{"compound": "zinc-blende BP", "space_group": "F-43m, No. 216", "system": "interstitial Mo atom (Mo_i)", "method": "HSE", "remark": "a lower state may be missing; this method missed its lab check on levels", "zero-phonon line for electron capture in charge state +1 [eV]": 1.27, "Franck-Condon shift dFC for capture of an electron by a center of charge +1 [eV]": 0.15, "avg. phonon energy (e⁻ capture at q = +1) [meV]": 47, "lower-bound estimate of the Huang–Rhys parameter S for electron trapping in charge state +1": 3.2, "classical barrier height Eb for radiationless electron capture at defect charge +1 [eV]": 2.04, "emission peak energy for radiative electron capture in charge state +1 [eV]": 1.11}
{"compound": "vacancy-compensated, anion-doped Pca2₁ ZrO2 with N on 3.12% of anion sites and 1.56% of O sites empty", "system": "(001) film at -2% biaxial strain, Zr32O61N2 cell, single domain, axis 1 the long one and 3 along the polarization as counted from fluorite", "method": "GGA-PBEsol", "remark": "not checked against measurements; functionals disagree widely", "d33,f along the film normal [pm/V]": -1.37}
{"compound": "Co(C2H5)Cl(a) → Co(C2H4)Cl(a) + H(a) on CoAl(110)-Al/Co", "method": "r2SCAN+rVV10//rev-vdW-DF2", "remark": "this method puts whole depositions too far uphill; the energy of spin polarization is rev-vdW-DF2's; the program warned about an electronic state; the slab's lower magnetic state isn't used", "reaction energy relative to isolated adsorbed species, without coadsorbate interactions [eV]": -1.06}
{"compound": "gas-phase dissociation AlH2(OtBu)⁻ → AlH2 + OtBu⁻", "method": "ωB97M-V//ωB97X-D3(BJ)", "remark": "not checked against measurements; the ion is at best metastable", "energy of dissociation at 0 K [eV]": 3.27}
{"compound": "diamond (C)", "system": "S substitutional (S_C), charge +1, 1 unpaired electron, no free-carrier scattering, 1e20 defects/cm³", "method": "PBEsol (partly with r2SCAN force constants) + T-matrix and Boltzmann transport", "remark": "the same calculation in r2SCAN missed its lab check on dopants that give free carriers; leaves out scattering by the defect's spin or reorientation; from a small supercell, whose images affect the defect strongly; the force constants are rough", "reduction in lattice thermal conductivity at room temperature [%]": 77, "increase in inverse thermal conductivity at room temperature [m K/kW]": 1.5}
{"compound": "interstitial B at the (112)[1-10] symmetric tilt grain boundary in C11b MoSi2", "system": "1.22 solute atoms per nm²", "method": "r²SCAN", "remark": "not checked against measurements", "segregation energy at the most favorable site relative to the corresponding bulk MoSi2 site, negative if segregating [eV]": -1.72}
{"compound": "β-Si3N4(0001) with NH2 and NH coverages of 6.0 and 6.0 nm⁻²", "system": "etch step (*N)2(*NH)TiF + HF(g) + H2O(g) → (*N)2TiF2···*NH2 + H2O(g) (HF adding across the Ti-N back bond (to *NH), with H2O as the proton's relay; Ti in place of the reacting Si atom), 1.50 nm² cell", "method": "rev-vdW-DF2//r2SCAN+rVV10", "remark": "r2SCAN+rVV10 missed its lab check on barriers; a lower path may exist", "activation energy from the adsorbed state [eV]": 0.83, "ΔETS vs. isolated reactants [eV]": -0.38, "transition-state energy relative to the adsorbed products [eV]": 0.76}
{"compound": "non-crystalline InGaZnO4", "system": "O atom (neighbours Ga at 1.86 Å (which has 4 O), Zn at 1.98 Å (4 O), Zn at 2.24 Å (4 O), In at 2.25 Å (5 O); 2.43 Å from the defect) at an O vacancy (charge +2; the missing O was bonded to 2 In, 1 Ga and 1 Zn; nearest metals Ga at 2.1 Å, In at 2.4 Å, Zn at 2.6 Å, In at 2.8 Å and Zn at 3.2 Å)", "method": "HSE06 on r2SCAN geometries", "remark": "such values missed their lab check; a learned potential made the glass; includes a lasting rearrangement of the glass", "¹⁷O quadrupolar coupling constant C_Q [MHz]": 2.66, "electric field gradient asymmetry parameter": 0.73}
{"compound": "an O vacancy near the interface of Si4O5N2 on Si(001)", "system": "0.3 Å into the amorphous Si4O5N2 from interface 1, total charge 0, reaction: Si-Si + NH3 → Si-NH2 + H-Si", "method": "RPBE", "remark": "one path at one site in one model; an end point may not be fully relaxed; more than one step, with one saddle converged; not checked against measurements", "ETS relative to neutral site + NH3(g) [eV]": 2.50}
{"compound": "dissociation of cyclic CH(SiI2)CHCHCHCH* into (Cp)* + SiI2* on Ni/Si-terminated NiSi(111)", "method": "harmonic transition-state theory on RPBE//rev-vdW-DF2", "200 °C forward rate constant, log10(k/s⁻¹)": 8.0, "300 °C forward rate constant, log10(k/s⁻¹)": 9.1, "400 °C forward rate constant, log10(k/s⁻¹)": 9.8}
{"compound": "NaTl", "space_group": "P63/mmc, No. 194", "system": "r2SCAN structure", "method": "r²SCAN", "ballistic conductance per unit area across the (0001) plane [×10¹⁵ S/m²]": 0.0485, "ballistic conductance per unit area across the (10-10) plane [×10¹⁵ S/m²]": 0.151, "ballistic conductance per unit area across the (11-20) plane [×10¹⁵ S/m²]": 0.157, "ballistic conductance per unit area across the (10-11) plane [×10¹⁵ S/m²]": 0.141}
{"compound": "SiC", "space_group": "P63mc, No. 186", "system": "Si substituting for C at the (0001) single Shockley-type stacking fault, (3,1) in Zhdanov notation,, 4H polytype, Zhdanov numbers counted towards the Si face, charge 0, relative to its cubic site in the bulk", "method": "HSE06 on r2SCAN geometries (VASP)", "remark": "not checked against measurements", "relative energy of the site with local cubic stacking 0.9 Å from the fault midplane on the cation-face side [eV]": 0.007, "site energy at 1.6 Å from the fault center toward the anion face (cubic stacking) [eV]": 0.020}
{"compound": "magnesium- and germanium-codoped wurtzite AlN, with 16.7% and 16.7% of cation sites occupied, respectively", "system": "stress-free, one quasi-random Al32Mg8Ge8N48 cell, single domain", "method": "r²SCAN", "remark": "not checked against measurements", "elastic constant C11 [GPa]": 358, "elastic constant C12 [GPa]": 125, "elastic constant C13 [GPa]": 97, "elastic constant C33 [GPa]": 343, "elastic constant C44 [GPa]": 107}
{"compound": "gaseous MoCp(CO)", "system": "name: carbonyl(cyclopentadienyl)molybdenum", "method": "r2SCAN-D4//ωB97X-D3(BJ)", "remark": "not checked against measurements; a ground state's spin is unsure", "VEA [eV]": 0.74, "AEA [eV]": 0.90, "VDE of the anion [eV]": 1.21}
{"compound": "hydroxylated hexagonal La2O3(0001) (10.0 OH/nm²)", "system": "surface O atom (bonded to H and 2 La; accepting an H bond from O; level with the surface's top heavy atom)", "method": "r2SCAN+rVV10", "remark": "one of several forms of this termination; the surface is metastable, as it has a lower form", "O-H bond distance [angstrom]": 0.96, "minimum bond distance r_min(O–La) [angstrom]": 2.48, "maximum O–La bond length [angstrom]": 2.50, "H···A distance as acceptor A in O–H···A [angstrom]": 2.12}
{"compound": "Al(111) + 0.9 H nm⁻² (terrace)", "system": "etch step *AlH2 + *H → AlH3(g) (the Al is an adatom, and takes H from the terrace), 1.10 nm² cell", "method": "rev-vdW-DF2//r2SCAN+rVV10", "remark": "not checked against measurements; a higher saddle may lie on the way; the saddle may be that of another motion", "energy barrier [eV]": 0.00, "ETS − E_products(ads) [eV]": 0.52, "overall barrier including desorption (largest rise from any state to a later one) [eV]": 1.32}
{"compound": "amorphous SiO2 with a surface OH density of 4.1 nm⁻²", "system": "band of the O-H stretch of hydrogen-bonded OH bonded to Si (2 modes per cell) at the reacting site after the step O-H* + Si(nPr)(OMe)3 → O-Si(nPr)(OMe)2* + MeOH, 1.5 nm² cell", "method": "GGA-PBEsol", "remark": "such values missed their lab check in r2SCAN+rVV10; one small patch, and a learned potential made the glass; the product may have lower forms", "intensity-weighted mean harmonic frequency [cm^-1]": 3203}
{"compound": "dissociative electron ionisation of an isolated SiHClBr molecule giving neutral SiHBr, Cl⁺ and 2 outgoing electrons", "method": "ωB97M-V//ωB97X-D3(BJ)", "remark": "not checked against measurements", "thermochemical threshold at 0 K [eV]": 16.22}
{"compound": "cyclo-C(CHCH)CHCHCHCHCH adsorption structure on Ru(10-15)", "method": "r2SCAN+rVV10//rev-vdW-DF2", "remark": "the same calculation in rev-vdW-DF2 missed its lab check", "formation energy ΔEf with respect to gaseous CH4 and H2 [eV]": 6.26}
{"compound": "anatase (TiO2)", "system": "N replacing O (N_O), charge 0, spin 1/2, about C2v symmetry, nucleus: O with 3 Ti at 1.92 to 2.00 Å, 2.52 Å from the atom with the most spin, mean of 2 alike", "method": "HSE", "remark": "this charge is never the stable one", "¹⁷O isotropic hyperfine coupling constant [MHz]": -1.71, "anisotropic ¹⁷O hyperfine coupling constant b (A∥ = a + 2b) [MHz]": -2.23, "¹⁷O CQ [MHz]": -1.25, "asymmetry parameter η": 0.46, "net spin within the atom's Voronoi cell [electrons]": 0.014, "Np↑ − Np↓ in the atom's PAW sphere [electrons]": 0.013}
{"compound": "Sn_W in free-standing monolayer 2H-WSe2", "method": "r2SCAN+rVV10", "remark": "such values missed their lab check", "trap level Et − Ev (2−/−) [eV]": 1.73, "trap depth Ec − Et (2−/−) [eV]": -0.03, "vacuum-aligned ε(-1/-2) [eV]": -3.62}
{"compound": "gas-phase reaction AlCl2(OAc) → AlCl2 + OAc", "method": "r2SCAN-D4//PBE0-D3(BJ)", "remark": "not checked against measurements", "BDE at 298 K [kJ/mol]": 535.0}
{"compound": "zinc-blende BN", "system": "Fe replacing B (Fe_B), neutral, 5 unpaired electrons, 1e20 defects/cm³", "method": "PBEsol (partly with r2SCAN force constants) + T-matrix and Boltzmann transport", "remark": "the same calculation in r2SCAN missed its lab check; leaves out scattering by the defect's spin or reorientation", "lattice thermal conductivity κL at 200 K [W/(m·K)]": 549, "lattice thermal conductivity κL at 400 K [W/(m·K)]": 312, "lattice thermal conductivity κL at 600 K [W/(m·K)]": 263}
{"compound": "bare Mo(110) slab", "system": "reaction C5H14NSi* + H2O → SiMe3(NMe2) + OH* at a full inhibitor layer of (dimethylamino)trimethylsilane (bound by SiMe3(NMe2) → SiC5H14N* + ½ H2; 2.0 per nm²), 1.54 nm² cell", "method": "optB88-vdW//r2SCAN+rVV10", "remark": "r2SCAN+rVV10 missed its lab check on layers' densities and losses", "saddle-point energy relative to the isolated reactants [eV]": 0.16, "reaction energy to the adsorbed products, relative to the separated reactants [eV]": -0.81, "reaction energy including product desorption, relative to the separated reactants [eV]": 0.39, "ΔE, separated reactants → separated products, annealed surface [eV]": -0.07, "by-product desorption energy [eV]": 1.19}